First-principles data

ordered AlAs0.25Sb0.75 (Amm2, #38) (at a pressure of 1 GPa) was studied in r2SCAN, where its longest distance from Al to its first shell of neighbours equals 2.673 Å and its change in volume equals -1.611 %.
ordered Al0.5Sc0.5N (C2/m, #12) (biaxially strained by -3% in the (100) plane) was studied in r2SCAN, where its longest distance from Al to its first shell of neighbours equals 2.131 Å and its strain normal to the (100) plane equals 1.027 %.
Within PBEsol, ordered Al2As0.5Sb0.5Bi (P2/m, #10) (at a pressure of 0.5 GPa) is found to have a longest distance from Al to its first shell of neighbours of 3.038 Å and a change in volume of -0.758 %.
Within PBEsol, Sb3AlNAs3 (Cm) (-3% biaxial strain in the (001) plane) is found to have a longest distance from Al to its first shell of neighbours of 1.855 Å and a strain normal to the (001) plane of 2.832 %.
Within HSE06, Al2Ru (Fddd, #70) is found to have a longest distance from Al to its first shell of neighbours of 2.732 Å.
Al2InP3 (Imm2, #44) was studied in r2SCAN, where its longest distance from Al to its first shell of neighbours equals 2.385 Å.
Within r2SCAN, AlB4N5 (Imm2, #44) (at a pressure of 12 GPa) is found to have a longest distance from Al to its first shell of neighbours of 1.810 Å and a change in volume of -3.307 %.
ordered Ga0.5Al0.5BN2 (Amm2, #38) (biaxially strained by -0.8% in the (001) plane) was studied in r2SCAN, where its longest distance from Al to its first shell of neighbours equals 1.845 Å and its strain normal to the (001) plane equals 0.526 %.
ScGaAl2N4 (Pmm2) was studied in r2SCAN, where its longest distance from Al to its first shell of neighbours equals 1.919 Å.
Within r2SCAN+rVV10, AlBN2 (Pm, #6) (at a pressure of 5 GPa) is found to have a longest distance from Al to its first shell of neighbours of 1.952 Å and a change in volume of -4.829 %.
Within PBEsol, ordered HgIn0.5Al0.5I2 (P1, #1) (biaxially strained by +1.5% in the (001) plane) is found to have a longest distance from Al to its first shell of neighbours of 2.587 Å and a strain normal to the (001) plane of -0.680 %.
Within r2SCAN, Al2GaNP2 (Imm2, #44) (at a pressure of 1.5 GPa) is found to have a longest distance from Al to its first shell of neighbours of 1.877 Å and a change in volume of -1.317 %.
Al2GaP3 (Imm2, #44) (biaxially strained by +2% in the (001) plane) was studied in PBEsol, where its longest distance from Al to its first shell of neighbours equals 2.384 Å and its strain normal to the (001) plane equals -2.023 %.
Within r2SCAN, ordered CaMgAu2Al0.5Ga0.5 (C222, #21) is found to have a longest distance from Al to its first shell of neighbours of 2.961 Å.
Within r2SCAN, ordered Ga0.25Al0.75P0.5As0.5 (Pmm2, #25) (at a pressure of 3 GPa) is found to have a longest distance from Al to its first shell of neighbours of 2.415 Å and a change in volume of -3.315 %.
Within HSE06, Al3GaSb2Bi2 (Fmm2) (-3% uniaxial strain along [010]) is found to have a longest distance from Al to its first shell of neighbours of 2.730 Å and a mean transverse strain of 0.708 %.
Within r2SCAN, alpha-Al4SiC4 (under uniaxial strain of +0.75% in the [11-20] direction) (remark: doubtful: a label or description may not fit the structure that was computed) is found to have a longest distance from Al to its first shell of neighbours of 2.156 Å.
Within r2SCAN, ordered Ga0.5Al0.5N (Pmmn, #59) (at a pressure of 4 GPa) is found to have a longest distance from Al to its first shell of neighbours of 2.054 Å and a change in volume of -1.469 %.
Within r2SCAN, Al3CuNi2 (Cmmm, #65) (at a pressure of 20 GPa) is found to have a longest distance from Al to its first shell of neighbours of 2.818 Å and a change in volume of -9.403 %.
Al2GaAs2Sb (Imm2, #44) was studied in r2SCAN, where its longest distance from Al to its first shell of neighbours equals 2.662 Å.
Within HSE06, AlCdSiN3 (P21, #4) (biaxially strained by -3% in the (100) plane) is found to have a longest distance from Al to its first shell of neighbours of 1.879 Å and a strain normal to the (100) plane of 2.414 %.
Within HSE06, AlGaZnS2O2 (C2, #5) (biaxially strained by -2% in the (001) plane) is found to have a longest distance from Al to its first shell of neighbours of 1.767 Å and a strain normal to the (001) plane of 1.353 %.
Within r2SCAN, AuAlS2 (C2/c) (+0.75% biaxial strain in the (001) plane) is found to have a longest distance from Al to its first shell of neighbours of 2.508 Å and a strain normal to the (001) plane of -0.774 %.
Within r2SCAN, GaAl2Zn6V3 (C2/m, #12) (biaxially strained by -1.5% in the (001) plane) is found to have a longest distance from Al to its first shell of neighbours of 2.697 Å and a strain normal to the (001) plane of 0.807 %.
Within r2SCAN, InAl3Sb4 (Pmm2) (+0.8% uniaxial strain along [100]) is found to have a longest distance from Al to its first shell of neighbours of 2.699 Å and a mean transverse strain of -0.202 %.
Within HSE06, Al4N3P (Pm, #6) (biaxially strained by +3% in the (001) plane) is found to have a longest distance from Al to its first shell of neighbours of 2.031 Å and a strain normal to the (001) plane of -1.941 %.
Within r2SCAN, ordered Al1.5In0.5S3 (Cm, #8) (biaxially strained by +2% in the (001) plane) is found to have a longest distance from Al to its first shell of neighbours of 2.339 Å and a strain normal to the (001) plane of -0.862 %.
AlFe2Zr2 (Immm, #71) (under uniaxial strain of -1.5% in the [100] direction) was studied in r2SCAN, where its longest distance from Al to its first shell of neighbours equals 2.526 Å and its mean transverse strain equals 0.559 %.
CuAl2Se3I (Cm) (at 2 GPa) was studied in r2SCAN, where its longest distance from Al to its first shell of neighbours equals 2.515 Å and its change in volume equals -4.182 %.
Within r2SCAN+D3(BJ), AlGa2Te3 (C2/m, #12) (under uniaxial strain of -1.2% in the [010] direction) is found to have a longest distance from Al to its first shell of neighbours of 2.644 Å and a mean transverse strain of 0.324 %.
Within r2SCAN+rVV10, AlB2N3 (Cm, #8) (under uniaxial strain of -3% in the [100] direction) is found to have a longest distance from Al to its first shell of neighbours of 1.886 Å and a mean transverse strain of 0.228 %.
Within r2SCAN, AgAlTe2 (Pmn21) (+0.8% biaxial strain in the (100) plane) is found to have a longest distance from Al to its first shell of neighbours of 2.740 Å and a strain normal to the (100) plane of -0.732 %.